DFT results

* one I atom filling a single Si vacancy 3.4 Å beneath the Si/Ti-terminated (210) facet of TiSi, a > c > b: rev-vdW-DF2 height of the iodine atom over the uppermost atoms of the pristine surface -3.22 Å, distance of I from the ideal lattice position 0.23 Å, d_min(I–Ti) 2.59 Å, d_min(I–Si) 2.71 Å, AIM atomic charge q_I -0.96 e, maximum host-atom displacement Δr_max 0.26 Å
* TiN(100) with one Ti at 2.2 Å depth replaced by I: rev-vdW-DF2 (remark: run without spin, though it may be magnetic; metastable, as the impurity lies over 1 eV lower away from the site) height of the iodine atom over the uppermost atoms of the pristine surface -2.43 Å, distance of I from the ideal lattice position 0.62 Å, d_min(I–N) 2.09 Å, d_min(I–Ti) 2.58 Å, AIM atomic charge q_I 0.69 e, maximum host-atom displacement Δr_max 0.75 Å